| Formula | Symmetry | Functional | Remark | Result | experiment |
|---|---|---|---|---|---|
| cubic BaF2 | Fm-3m | r2SCAN+rVV10 | - | TO phonon at Γ 193 cm⁻¹ | zone-centre TO phonon = 189 cm⁻¹ (infrared absorption maximum) |
| zinc-blende AlP | F-43m | BEEF-vdW | - | TO phonon at Γ 430 cm⁻¹ | zone-centre TO phonon = 54.6 meV (300 K) |
| rock salt LiCl | - | r2SCAN+D3 | - | TO phonon at Γ 213 cm⁻¹ | zone-centre TO phonon = 191 cm⁻¹ (infrared reflectivity oscillator fit) |
| B1 MnO | - | SCAN | - | TO phonon at Γ 245 cm⁻¹ | zone-centre TO phonon = 268 cm⁻¹ (298 K, infrared absorption) |
| rock-salt AgF | Fm-3m | r2SCAN-L | - | TO phonon at Γ 184 cm⁻¹ | zone-centre TO phonon = 176 cm⁻¹ (low temperature) |
| ilmenite-type MgTiO₃ | - | BLYP | the highest polar mode's | TO phonon at Γ 675 cm⁻¹ | - |
| zinc blende GaSb | - | r2SCAN+D4 | - | TO phonon at Γ 227 cm⁻¹ | zone-centre TO phonon = 224 cm⁻¹ (sphalerite, 298 K) |
| Li2ZrF6 | P-31m | PBE0 | the highest polar mode's | TO phonon at Γ 492 cm⁻¹ | - |
| Ta₃N₅ | Cmcm | DFT-LDA | the highest polar mode's | TO phonon at Γ 856 cm⁻¹ | - |
| orthorhombic Al₂W₃O₁₂ | - | HSE06+D3 | D3 may have made this false; the highest polar mode's | TO phonon at Γ 1089 cm⁻¹ | - |
| calomel (HgCl) | - | r2SCANh | the highest polar mode's | TO phonon at Γ 238 cm⁻¹ | - |
| altaite (PbTe) | - | DFT-LDA | - | TO phonon at Γ 47.0 cm⁻¹ | zone-centre TO phonon = 32 cm⁻¹ |
| zinc blende CuCl | - | BEEF-vdW | - | TO phonon at Γ 109 cm⁻¹ | zone-centre TO phonon = 156 cm⁻¹ |
| hübnerite (MnWO₄) | - | PBE+U | the highest polar mode's | TO phonon at Γ 821 cm⁻¹ | - |
| rutile ZnF₂ | - | r2SCAN meta-GGA | the highest polar mode's | TO phonon at Γ 397 cm⁻¹ | - |
| gamma-CuBr | - | r2SCAN+D4 | - | TO phonon at Γ 139 cm⁻¹ | zone-centre TO phonon = 135 cm⁻¹ (zincblende, 40 K) |
| c-Si | - | LAK | - | TO phonon at Γ 524 cm⁻¹; LO phonon at Γ 524 cm⁻¹ | zone-centre TO phonon = 520 cm⁻¹ (bulk, zero pressure, Raman), zone-centre LO phonon = 520 cm⁻¹ (diamond, degenerate with TO, Raman) |
| zinc blende AlN | - | revPBE+D3 | - | TO phonon at Γ 665 cm⁻¹ | zone-centre TO phonon = 655 cm⁻¹ (zincblende) |
| rock salt BaSe | Fm3̄m | r2SCAN0 | - | TO phonon at Γ 109 cm⁻¹ | zone-centre TO phonon = 100 cm⁻¹ |
| NaCl-type BaO | - | r2SCAN0 | - | TO phonon at Γ 119 cm⁻¹ | zone-centre TO phonon = 155 cm⁻¹ (rocksalt) |
| CaF₂ | Fm3̄m | revPBE+D3 | - | TO phonon at Γ 233 cm⁻¹ | zone-centre TO phonon = 257 cm⁻¹ (fluorite) |
| cubic CdTe | - | r2SCAN+D3 | - | TO phonon at Γ 140 cm⁻¹ | zone-centre TO phonon = 141 cm⁻¹ (zincblende) |
| zinc blende GaP | - | HSE06 hybrid DFT | - | TO phonon at Γ 362 cm⁻¹ | zone-centre TO phonon = 45.1 meV (Raman scattering) |
| rock salt NaCl | - | r2SCAN meta-GGA | - | TO phonon at Γ 174 cm⁻¹ | zone-centre TO phonon = 164 cm⁻¹ (approximate, single infrared absorption band) |
| beta-Cs₂SO₄ | - | HSE06 hybrid DFT | the highest polar mode's | TO phonon at Γ 1156 cm⁻¹ | - |
| cubic ZrO2 | Fm-3m | MS2 | - | TO phonon at Γ 241 cm⁻¹ | zone-centre TO phonon = 354 cm⁻¹ (fluorite) |
| rock salt YbS | Fm3̄m | rev-vdW-DF2 | - | TO phonon at Γ 230 cm⁻¹ | zone-centre TO phonon = 203 cm⁻¹ (77 K, IR) |
| CsCl-type CsBr | Pm-3m | PBE+D3 | - | TO phonon at Γ 66.9 cm⁻¹ | zone-centre TO phonon = 9.2 meV |
| villiaumite (NaF) | - | LAK | - | TO phonon at Γ 288 cm⁻¹ | zone-centre TO phonon = 239 cm⁻¹ (rock-salt, neutron scattering) |
| zinc blende ZnSe | - | GGA-PBE | - | TO phonon at Γ 194 cm⁻¹ | zone-centre TO phonon = 208 cm⁻¹ (cubic, bulk) |
| cubic BaZrO3 | Pm-3m | GGA-PBE | the highest polar mode's | TO phonon at Γ 471 cm⁻¹ | - |
| fluorite-type SrCl2 | Fm-3m | r2SCAN-L | - | TO phonon at Γ 142 cm⁻¹ | zone-centre TO phonon = 147 cm⁻¹ (fluorite) |